Calculated properties

According to DFT-PBEsol, Bi2PdCs2 (010) in Cmcm (7.6 Å slab) has a surface energy of 0.14 J/m².
According to DFT-PBEsol, ReMoS2Te2 (110) in Imm2 (15.0 Å slab) has a surface energy of 0.59 J/m².
At the vdW-DF2 level, CoIr4Ru4 (110) in I4/mmm (11.3 Å slab) (remark: doubtful: it includes the strain energy of another functional's geometry) shows a surface energy of 2.38 J/m².
At the PET-MAD-S 1.6 (machine-learned potential) level, the (100) surface of Cd5S4Te in I-4m2 (6.3 Å film) shows a surface energy of 0.43 J/m².
At the DFT-r2SCAN level, the (100) surface of Hf2NiZnN in P4/nmm (8.5 Å film) shows a surface energy of 1.77 J/m².
At the r2SCAN+rVV10 level, the (010) surface of BaCuCrTe3 in P21/m (10.5 Å film) (remark: doubtful: it includes the strain energy of another functional's geometry) shows a surface energy of 0.68 J/m².
According to HSE12s, AlCu2Ca (11-20) in R3m (6.3 Å slab) (remark: doubtful: it includes the strain energy of another functional's geometry) has a surface energy of 1.01 J/m².
At the MACE-MPA-0 (machine-learned potential) level, Al4Ag3 (0001) in R-3m (15.2 Å slab) shows a surface energy of 0.74 J/m².
According to DFT-PBEsol, ZnPdLa2 (010) in P21/m (9.2 Å slab) has a surface energy of 0.96 J/m².
At the DFT-PBEsol level, Ru2GeSi (001) in P21 (14.3 Å slab) shows a surface energy of 2.46 J/m².
At the rMS-RPBEl level, a (100) slab of Au (gold) in C2/m (8.9 Å slab) (remark: doubtful: it includes the strain energy of another functional's geometry) shows a surface energy of 0.87 J/m². In experiments on Au (Fm-3m), the mean surface energy is 1.37 J/m² (measurement temperature uncertain).
At the MACE-MPA-0 (machine-learned potential) level, Al4Ca (100) in I4/mmm (8.6 Å slab) shows a surface energy of 0.85 J/m².